Compound & Case & Functional & Remark & Initial-state Sn 3d binding-energy shift from the perfect crystal (mean over 2 atoms 3.2 Å from the defect's centre) [eV] & Initial-state Sn 3d binding-energy shift from the perfect crystal (mean over 3 atoms 3.7 Å from the defect's centre) [eV] \\
\hline
rutile SnO$_{2}$ & vanadium-for-Sn substitution, in the q = +1 charge state & r2SCAN & such values missed their lab check, which had only other elements & 0.61 & 0.32 \\